orthorhombic Zn₂CdS₃ (Cmc2₁, #36), (110) slab, 11.7 Å film; GGA-PBEsol; ionization potential 6.04 eV
tetragonal NbNiSi (P4/nmm, #129), (100) slab, 5.3 Å film; LDA; density of states within about 0.2 eV of the Fermi level 1.047 states/eV per atom
rhombohedral FrRuF₆ (R-3m, #166), point defect Cuᵢ×, 24-atom cell, from the pure elements; GGA-PBEsol; formation energy 0.92 eV
tetragonal Ba₂CuWO₆ (I4/mmm, #139), point defect Fᵢ×, 30-atom cell; r²SCAN; largest shift of a host atom 1.531 Å